Calculated properties

Compound & Space group & Case & Functional & Remark & Highest zone-center phonon [cm⁻¹] \\
\hline
1T-TiS$_{2}$ & P$\bar{3}$m1, no. 164 & +3.6% [1$\bar{1}$00]/[11$\bar{2}$0] shear strain & HSE06+D3(BJ) & without LO-TO splitting & 415 \\